Simulation summary

CHGNet 0.3.0 (machine-learned potential) gives PtSnS [P213] (+2.25% shear strain between [110] and [001]) an energy difference ΔE with respect to the unstrained lattice of -0.668 meV/atom and a shear stress of -0.074 GPa.
PET-OMAD-S (machine-learned potential) predicts that the vanadium molybdenum silicide VMo₄Si₁₀ [I4/mmm] (-1.6% [001] uniaxial strain) has an energy difference ΔE with respect to the unstrained lattice of 4.593 meV/atom and a uniaxial stress (tension positive) of -7.184 GPa.
WC predicts that intermetallic BaSrAu₁₀ [P6/mmm] (+1.6% [0001] uniaxial strain) (remark: doubtful: it includes the strain energy of another functional's geometry) has an energy difference ΔE with respect to the unstrained lattice of 1.789 meV/atom.
DFT-PBE gives SnSiO4 [Cmmm] (+3.6% shear strain between [100] and [001]) an energy difference ΔE with respect to the unstrained lattice of 8.112 meV/atom and a shear stress of 7.055 GPa.
PET-OMat-S (machine-learned potential) predicts that In2PSb [P-4m2] (+1.2% shear strain between [100] and [001]) has an energy difference ΔE with respect to the unstrained lattice of 0.480 meV/atom and a shear stress of 0.385 GPa.
DFT-PBEsol predicts that Pb₃S₂Se [I4/mmm] (+1.5% [001] uniaxial strain) has an energy difference ΔE with respect to the unstrained lattice of 2.471 meV/atom and a uniaxial stress (tension positive) of 1.917 GPa.
MACE-MPA-0 (machine-learned potential) predicts that Ag2ZnSnTe4 [I-42m] (-4.5% uniaxial strain along [001], other dimensions held) has an energy difference ΔE with respect to the unstrained lattice of 10.50 meV/atom and a uniaxial stress (tension positive) of -2.316 GPa.
PET-OMAD-S (machine-learned potential) predicts that CuInW2O8 [C2/c] (+2.4% biaxial strain in the (100) plane) has an energy difference ΔE with respect to the unstrained lattice of 7.805 meV/atom and a mean in-plane stress σ∥ (positive = tensile) of 4.417 GPa.
SevenNet-0 (machine-learned potential) gives MgCu2-type HfMo₂ (+1% [110] uniaxial strain) an energy difference ΔE with respect to the unstrained lattice of 0.623 meV/atom and a uniaxial stress (tension positive) of 1.088 GPa.
GFN1-xTB (tight binding) gives Ti3NbN4 [I4/mmm] (+1% biaxial strain in the (110) plane) an energy difference ΔE with respect to the unstrained lattice of 2.294 meV/atom and a mean in-plane stress σ∥ (positive = tensile) of 4.023 GPa.
DFT-PBEsol predicts that intermetallic Li₇Mg [P6̄m2] (+0.8% isotropic strain within the (0001) plane) (remark: doubtful: the k-mesh, or the interpolation on it, may be too coarse) has an energy difference ΔE with respect to the unstrained lattice of 0.433 meV/atom and a mean in-plane stress σ∥ (positive = tensile) of 0.296 GPa.
PET-OMat-S (machine-learned potential) gives the platinum nickel silicide PtNi₅Si₃ [Amm2] (+2.4% equibiaxial strain in (001), other strain components zero) (remark: doubtful: it relaxed to a cell whose proportions differ from the given one's by over 8%) an energy difference ΔE with respect to the unstrained lattice of 16.21 meV/atom and a mean in-plane stress σ∥ (positive = tensile) of 8.460 GPa.
SevenNet-0 (machine-learned potential) predicts that the cadmium phosphide CdP₂ [I4₁22] (applied [110]–[001] shear of +1.5%) has an energy difference ΔE with respect to the unstrained lattice of 0.261 meV/atom and a shear stress of 0.236 GPa.
DFT (LDA) predicts that a two-dimensional (2D) nanosheet of In₃GaSe₃S (+1.2% in-plane biaxial strain) has an energy difference ΔE with respect to the unstrained lattice of 2.180 meV/atom and a mean normal membrane stress (tension positive) of 0.943 N/m.
DFT-PBEsol predicts that monoclinic HfO₂ (-1.2% isotropic strain within the (001) plane) has an energy difference ΔE with respect to the unstrained lattice of 4.716 meV/atom and a mean in-plane stress σ∥ (positive = tensile) of -5.431 GPa.
PET-OMAD-S (machine-learned potential) gives intermetallic CoFe [P6̄m2] ([0001] axis strained by +2%, remaining dimensions unchanged) an energy difference ΔE with respect to the unstrained lattice of 6.578 meV/atom and a uniaxial stress (tension positive) of 10.43 GPa.
rigid-ion Morse (force field) predicts that the copper scandium aluminum oxide Cu₂ScAlO₄ [P6̄m2] (+3% equibiaxial strain in (112̄0), other strain components zero) has an energy difference ΔE with respect to the unstrained lattice of 27.97 meV/atom and a mean in-plane stress σ∥ (positive = tensile) of 11.87 GPa.
DFT-PBEsol gives the lithium vanadium bismuth oxide Li₂VBiO₆ [R3] (+2% isotropic strain within the (0001) plane) an energy difference ΔE with respect to the unstrained lattice of 6.066 meV/atom and a mean in-plane stress σ∥ (positive = tensile) of 4.742 GPa.
PET-MAD-S 1.6 (machine-learned potential) gives Zr3Mo2N5 [R-3m] (-1.5% biaxial strain in the (0001) plane) an energy difference ΔE with respect to the unstrained lattice of 6.434 meV/atom and a mean in-plane stress σ∥ (positive = tensile) of -6.110 GPa.
MACE-MPA-0 (machine-learned potential) predicts that LuSi2NbO8 [I-4m2] (+2.4% biaxial strain in the (100) plane) has an energy difference ΔE with respect to the unstrained lattice of 17.82 meV/atom and a mean in-plane stress σ∥ (positive = tensile) of 10.13 GPa.
DFT-PBE gives orthorhombic MgSiN₂ [Pna2₁] ([100] axis strained by +2%, remaining dimensions unchanged) an energy difference ΔE with respect to the unstrained lattice of 3.963 meV/atom and a uniaxial stress (tension positive) of 5.984 GPa.
DFT-PBE gives Sr2MgWO6 [I4/m] (-2.4% biaxial strain in the (001) plane) an energy difference ΔE with respect to the unstrained lattice of 11.15 meV/atom and a mean in-plane stress σ∥ (positive = tensile) of -5.792 GPa.
PET-OMAD-S (machine-learned potential) gives the tantalum titanium vanadium carbide Ta₂TiVC₄ [P2/m] (+2% equibiaxial strain in (010), other strain components zero) an energy difference ΔE with respect to the unstrained lattice of 16.06 meV/atom and a mean in-plane stress σ∥ (positive = tensile) of 12.11 GPa.
PET-OMat-S (machine-learned potential) predicts that Al3As2Sb [P3m1] (+1% biaxial strain in the (10-10) plane) has an energy difference ΔE with respect to the unstrained lattice of 1.955 meV/atom and a mean in-plane stress σ∥ (positive = tensile) of 1.203 GPa.
DFT-PBEsol gives Sn₂Ge₃Si₃ [Cm] (-1% [100] uniaxial strain) an energy difference ΔE with respect to the unstrained lattice of 1.030 meV/atom and a uniaxial stress (tension positive) of -1.286 GPa.
MACE-MPA-0 (machine-learned potential) gives the bismuth telluride BiTe [R3̄m] (-1% isotropic strain within the (0001) plane) (remark: doubtful: it relaxed to a cell whose proportions differ from the given one's by over 8%) an energy difference ΔE with respect to the unstrained lattice of 0.104 meV/atom and a mean in-plane stress σ∥ (positive = tensile) of -0.039 GPa.
RPBE predicts that GeSiS₄ [I4̄] ([110] axis strained by +3.6%, remaining dimensions unchanged) has an energy difference ΔE with respect to the unstrained lattice of 2.276 meV/atom and a uniaxial stress (tension positive) of 1.039 GPa.
AM05 gives wurtzite AlN [P6₃mc] (applied [0001]–[11̄00] shear of +0.75%) an energy difference ΔE with respect to the unstrained lattice of 0.206 meV/atom and a shear stress of 0.844 GPa.
Stillinger-Weber (force field) predicts that Cd2ZnSeTe2 [P3m1] (-1.6% biaxial strain in the (10-10) plane) has an energy difference ΔE with respect to the unstrained lattice of 4.088 meV/atom and a mean in-plane stress σ∥ (positive = tensile) of -1.393 GPa.
SevenNet-l3i5 (machine-learned potential) predicts that the silver cadmium iron telluride AgCd₂FeTe₄ [Cm] (+1% isotropic strain within the (001) plane) has an energy difference ΔE with respect to the unstrained lattice of 0.765 meV/atom and a mean in-plane stress σ∥ (positive = tensile) of 0.371 GPa.
DFT-PBEsol predicts that the scandium copper sulfide ScCuS₂ [P3m1] (-2.4% [0001] uniaxial strain) has an energy difference ΔE with respect to the unstrained lattice of 4.392 meV/atom and a uniaxial stress (tension positive) of -3.239 GPa.
PET-MAD-S 1.6+D3(BJ) (machine-learned potential) predicts that Ge₃SiO₈ [P2/m] (+1% isotropic strain within the (100) plane) has an energy difference ΔE with respect to the unstrained lattice of 2.623 meV/atom and a mean in-plane stress σ∥ (positive = tensile) of 4.687 GPa.